First-principles data

compound; symmetry; functional; remark; enthalpy of formation [eV atom⁻¹]
Y2PtAu; Amm2; DFT (LDA); doubtful: it includes the strain energy of another functional's geometry; -1.1